Computed values

MoHCp adsorbed on Si-terminated Mo5Si3(110)
functional: rev-vdW-DF2
net Bader charge on the adsorbate: 0.08 e
work function change on adsorption (one adsorbate per 1.01 nm²): -0.70 eV
highest harmonic wavenumber of the adsorbate: 3159 cm-1

Si0.5Ge0.5(100)-(2×1), with one H on each dimer atom, band of the bend of GeH bonded to Ge and two Si (2 modes per cell) at the reacting site before the step Si-H* + Hf(NEtMe)4 → Si-Hf(NEtMe)3* + HNEtMe, 1.2 nm² cell
functional: r2SCAN+rVV10
remark: one random arrangement of the alloy
harmonic wavenumber of the band's lowest mode: 555 cm-1
harmonic wavenumber of the band's highest mode: 564 cm-1